Simulation summary

formula, space group, system, functional, remark, result
ZrTiSi2, Pmn21, "+2.4% biaxial strain in the (001) plane, other dimensions held", PET-OMat-S (machine-learned potential), -, total energy per atom referenced to zero strain 18.50 meV per atom; average in-plane stress (σxx + σyy)/2 (tensile > 0) 7.136 GPa
ZrHfGe2O8, "P2, monoclinic", +1% (100) biaxial strain, GGA-PBEsol, -, total energy per atom referenced to zero strain 1.581 meV per atom; average in-plane stress (σxx + σyy)/2 (tensile > 0) 2.076 GPa
cobalt nickel silicide (Co4NiSi10), "Immm, orthorhombic", "+5.4% shear, axes [100] and [001]", GFN1-xTB (tight binding), -, total energy per atom referenced to zero strain 3.096 meV per atom; shearing stress (τ) 1.359 GPa
strontium hafnium ruthenium oxide (Sr2HfRuO6), "I4/m, tetragonal", [100] axis strained uniaxially by +2.4%, SCAN, doubtful, "total energy per atom referenced to zero strain 4.586 meV per atom; uniaxial stress (+ tensile, − compressive) 4.956 GPa"
tin cadmium selenide (SnCd2Se3), "I4/mmm, tetragonal", -1.2% (100) biaxial strain, PET-OMAD-S (machine-learned potential), -, total energy per atom referenced to zero strain 2.168 meV per atom; average in-plane stress (σxx + σyy)/2 (tensile > 0) -1.228 GPa
cesium tungsten oxide (CsW3O9), "P6/mmm, hexagonal", [0001] axis strained uniaxially by +0.5%, SevenNet-l3i5 (machine-learned potential), -, "total energy per atom referenced to zero strain 0.523 meV per atom; uniaxial stress (+ tensile, − compressive) 2.267 GPa"
TlSe, P63/mmc, +1% biaxial strain in the (0001) plane, r²SCAN, doubtful, total energy per atom referenced to zero strain 1.301 meV per atom
scandium bismuth iron oxide (ScBi2FeO6), "R3, rhombohedral", +1% (0001) biaxial strain, PET-OMat-S (machine-learned potential), not the ground state, total energy per atom referenced to zero strain 2.342 meV per atom; average in-plane stress (σxx + σyy)/2 (tensile > 0) 2.694 GPa
Ge2Sb2Te5, Cm, -2% biaxial strain in the (001) plane, SevenNet-l3i5 (machine-learned potential), -, total energy per atom referenced to zero strain 5.770 meV per atom; average in-plane stress (σxx + σyy)/2 (tensile > 0) -1.468 GPa
tungsten molybdenum oxide (W2MoO9), "P-3m1, trigonal", "under biaxial strain of +2.4% in the (11-20) plane, other dimensions fixed", GGA-PBEsol, -, total energy per atom referenced to zero strain 23.02 meV per atom; average in-plane stress (σxx + σyy)/2 (tensile > 0) 10.98 GPa
Bi3SbS3Te3, "R3m, rhombohedral", "[1-100] axis strained by +2%, remaining dimensions unchanged", PBE+D3(BJ), -, "total energy per atom referenced to zero strain 2.709 meV per atom; uniaxial stress (+ tensile, − compressive) 1.489 GPa"
titanium niobium tantalum carbide (Ti2NbTa2C5), "C2/m, monoclinic", "under biaxial strain of +2.25% in the (100) plane, other dimensions fixed", SevenNet-0 (machine-learned potential), -, total energy per atom referenced to zero strain 20.82 meV per atom; average in-plane stress (σxx + σyy)/2 (tensile > 0) 13.08 GPa
MoSSe, "P-6m2, hexagonal", [0001] axis strained uniaxially by -1%, GFN1-xTB (tight binding), doubtful: it relaxed to a cell whose proportions differ from the given one's by over 8%, "total energy per atom referenced to zero strain 0.441 meV per atom; uniaxial stress (+ tensile, − compressive) -0.802 GPa"
t-zirconium oxide, -, +3% (110) biaxial strain, rigid-ion Morse (force field), doubtful, total energy per atom referenced to zero strain 43.29 meV per atom; average in-plane stress (σxx + σyy)/2 (tensile > 0) 19.86 GPa
Zn3SeTe2, "P3m1, trigonal", "under biaxial strain of +2% in the (0001) plane, other dimensions fixed", SevenNet-0 (machine-learned potential), -, total energy per atom referenced to zero strain 6.922 meV per atom; average in-plane stress (σxx + σyy)/2 (tensile > 0) 1.917 GPa
Li-La-Bi compound Li3LaBi2, "P-3m1, trigonal", +2% (0001) biaxial strain, PET-OMat-S (machine-learned potential), -, total energy per atom referenced to zero strain 4.796 meV per atom; average in-plane stress (σxx + σyy)/2 (tensile > 0) 1.505 GPa
Mo3NbC2N2, "Pm, monoclinic", "under biaxial strain of -2.4% in the (010) plane, other dimensions fixed", PET-MAD-S 1.6 (machine-learned potential), -, total energy per atom referenced to zero strain 30.94 meV per atom; average in-plane stress (σxx + σyy)/2 (tensile > 0) -20.50 GPa
Ge5Si9, R3m, +0.75% uniaxial strain along [0001], Tersoff (force field), -, "total energy per atom referenced to zero strain 0.596 meV per atom; uniaxial stress (+ tensile, − compressive) 1.217 GPa"
Ga2NP, "Cm, monoclinic", [100] axis strained uniaxially by +1%, PET-OMat-S (machine-learned potential), -, "total energy per atom referenced to zero strain 0.833 meV per atom; uniaxial stress (+ tensile, − compressive) 1.684 GPa"
ordered Hg0.5Zn0.5S, "P3m1, trigonal", [11-20] axis strained uniaxially by +3%, GGA-PBEsol, -, "total energy per atom referenced to zero strain 3.404 meV per atom; uniaxial stress (+ tensile, − compressive) 1.676 GPa"
wurtzite boron nitride, -, "+2.25% shear, axes [1-100] and [11-20]", PET-OMAD-S (machine-learned potential), -, total energy per atom referenced to zero strain 3.325 meV per atom; shearing stress (τ) 8.064 GPa
strontium copper cobalt nitride (Sr4CuCoN4), "C2/m, monoclinic", +1% (001) biaxial strain, RPBE, -, total energy per atom referenced to zero strain 1.496 meV per atom; average in-plane stress (σxx + σyy)/2 (tensile > 0) 1.231 GPa
fluorite-type cobalt disilicide, -, "+2.25% shear, axes [110] and [001]", PET-MAD-S 1.6 (machine-learned potential), -, total energy per atom referenced to zero strain 1.609 meV per atom; shearing stress (τ) 1.886 GPa
ordered Sc0.75In0.25N, "C2/m, monoclinic", "under biaxial strain of -3% in the (001) plane, other dimensions fixed", GGA-PBE, doubtful, total energy per atom referenced to zero strain 34.42 meV per atom
Ga2BAs3, P3m1, +1% biaxial strain in the (0001) plane, r²SCAN, -, total energy per atom referenced to zero strain 2.210 meV per atom; average in-plane stress (σxx + σyy)/2 (tensile > 0) 1.822 GPa
ZrNCl, -, "sheet, +1.5% uniaxial strain in its plane, at right angles to a shortest lattice vector", SevenNet-0 (machine-learned potential), -, total energy per atom referenced to zero strain 1.213 meV per atom; 2D uniaxial stress σ (positive in tension) 1.337 N/m
tin molybdenum sulfide (SnMoS4), "P-6m2, hexagonal", +2.4% (0001) biaxial strain, r2SCAN+rVV10, -, total energy per atom referenced to zero strain 16.91 meV per atom; average in-plane stress (σxx + σyy)/2 (tensile > 0) 5.432 GPa
TiSO5, Pnma, +1% uniaxial strain along [010], GGA-PBEsol, -, "total energy per atom referenced to zero strain 0.405 meV per atom; uniaxial stress (+ tensile, − compressive) 1.242 GPa"
BAl3As4, "Amm2, orthorhombic", "under biaxial strain of +3% in the (100) plane, other dimensions fixed", GFN1-xTB (tight binding), -, total energy per atom referenced to zero strain 19.43 meV per atom; average in-plane stress (σxx + σyy)/2 (tensile > 0) 4.904 GPa
NiAl2, C2/m, -2.25% biaxial strain in the (001) plane, EAM (force field), -, total energy per atom referenced to zero strain 8.415 meV per atom; average in-plane stress (σxx + σyy)/2 (tensile > 0) -4.835 GPa
TaWSe4, -, "sheet, +0.5% uniaxial strain in its plane, at right angles to a shortest lattice vector", SevenNet-l3i5 (machine-learned potential), -, total energy per atom referenced to zero strain 0.178 meV per atom; 2D uniaxial stress σ (positive in tension) 0.332 N/m
Ni2Pt2GeSi3, "Pm, monoclinic", [100] axis strained uniaxially by +1%, PET-OMat-S (machine-learned potential), -, "total energy per atom referenced to zero strain 0.430 meV per atom; uniaxial stress (+ tensile, − compressive) 1.059 GPa"